DFT results

[r²SCAN+rVV10] amorphous HfO2 with 6.7 OH per nm², reaction O-H* + Si3H8 → O-SiH2(SiH3)* + SiH4, 1.19 nm² cell (remark: one patch of a glass that a learned potential made): product-state length of the newly formed Si–O bond = 1.63 Å